{"formula": "YMg4Cu", "sg": "Cmmm", "case": "r2SCAN structure, axes c < a < b", "xc": "HSE06 hybrid DFT", "average Fermi velocity [×10⁵ m/s]": 5.99}